Computed values

- BaNb₂O₃(PO₄)₂ (R3̄m): DFT (r2SCAN) average QTAIM atomic volume of Ba 25.0 Å³, average QTAIM atomic volume of Nb 8.9 Å³, average QTAIM atomic volume of P 2.9 Å³, average QTAIM atomic volume of O 16.3 Å³
- FeCo₈ (I4/mmm): DFT (r2SCAN) average QTAIM atomic volume of Fe 10.7 Å³, average QTAIM atomic volume of Co 11.0 Å³
- CaIrGe₂ (Cmcm): DFT (r2SCAN) average QTAIM atomic volume of Ca 14.0 Å³, average QTAIM atomic volume of Ir 24.8 Å³, average QTAIM atomic volume of Ge 20.6 Å³
- Ag3AsO4 (C2/c): DFT (r2SCAN) average QTAIM atomic volume of Ag 18.7 Å³, average QTAIM atomic volume of As 7.7 Å³, average QTAIM atomic volume of O 13.4 Å³
- ErPaN2Se (I4mm): DFT (r2SCAN) average QTAIM atomic volume of Er 14.6 Å³, average QTAIM atomic volume of Pa 18.3 Å³, average QTAIM atomic volume of N 12.5 Å³, average QTAIM atomic volume of Se 32.5 Å³
- Y5Sb4S (Immm): r²SCAN+rVV10 average QTAIM atomic volume of Y 16.6 Å³, average QTAIM atomic volume of Sb 41.0 Å³, average QTAIM atomic volume of S 31.4 Å³
- Rb₈Ga₅H₁₅ (Fd3̄): DFT (r2SCAN) average QTAIM atomic volume of Rb 30.5 Å³, average QTAIM atomic volume of Ga 20.2 Å³, average QTAIM atomic volume of H 15.5 Å³
- Y2Cl3 (C2/m): r²SCAN+rVV10 average QTAIM atomic volume of Y 19.5 Å³, average QTAIM atomic volume of Cl 28.2 Å³
- Hf₂Bi (C2/m): DFT (r2SCAN) average QTAIM atomic volume of Hf 20.0 Å³, average QTAIM atomic volume of Bi 30.5 Å³
- TaNiB (Pnma): DFT (r2SCAN) average QTAIM atomic volume of Ta 12.1 Å³, average QTAIM atomic volume of Ni 10.7 Å³, average QTAIM atomic volume of B 9.8 Å³
- LaYInAl (F4̄3m): DFT (r2SCAN) average QTAIM atomic volume of La 25.1 Å³, average QTAIM atomic volume of Y 18.9 Å³, average QTAIM atomic volume of In 33.5 Å³, average QTAIM atomic volume of Al 31.4 Å³
- AgB2O4 (I-42d): DFT (r2SCAN) average QTAIM atomic volume of Ag 17.8 Å³, average QTAIM atomic volume of B 1.2 Å³, average QTAIM atomic volume of O 12.0 Å³